Simulation summary

When vacancy-mediated Co diffusion in C1 Nb1 (Fm-3m) (on C's site, paired with a vacancy of C) is calculated with r²SCAN (remark: not checked against measurements), the solute-vacancy binding energy (positive if they attract) is -0.01 eV.
We ran PBEsol on r²SCAN geometries on vacancy-mediated Mo diffusion in N1 Zr1 (Fm-3m) (on Zr's site, paired with a vacancy of Zr) (remark: not checked against measurements) and found that its solute-vacancy binding energy (positive if they attract) is 0.18 eV.
When vacancy-mediated Ir diffusion in Al3 Sc1 (Pm-3m) (on Al's site, paired with a vacancy of Al) is calculated with r²SCAN (remark: not checked against measurements), the solute-vacancy binding energy (positive if they attract) is -0.08 eV.
When Ta migration by the vacancy mechanism in CuAl2 (I4/mcm) (on Al's site, paired with a vacancy of Al) is calculated with RPBE on r²SCAN geometries (remark: not checked against measurements), the solute-vacancy binding energy (positive if they attract) is 0.60 eV.
We ran RPBE on r²SCAN geometries on vacancy-mediated Cu diffusion in Mo1 Si2 (I4/mmm) (on Si's site, paired with a vacancy of Si) (remark: not checked against measurements; may not be converged with the cell's size; a lower, disordered structure isn't counted) and found that its solute-vacancy binding energy (positive if they attract) is -0.59 eV.
We ran optB86b-vdW on r²SCAN geometries on vacancy-mediated Au diffusion in Hf1 N1 (Fm-3m) (on Hf's site, paired with a vacancy of Hf) (remark: not checked against measurements) and found that its solute-vacancy binding energy (positive if they attract) is 0.90 eV.
We ran RPBE on r²SCAN geometries on vacancy-mediated Au diffusion in Si2 W1 (I4/mmm) (on Si's site, paired with a vacancy of Si) (remark: not checked against measurements; may not be converged with the cell's size) and found that its solute-vacancy binding energy (positive if they attract) is -0.16 eV.
We ran PBEsol on r²SCAN geometries on vacancy-mediated Co diffusion in N1 V1 (P-6m2) (on V's site, paired with a vacancy of V) (remark: not checked against measurements) and found that its solute-vacancy binding energy (positive if they attract) is 0.17 eV.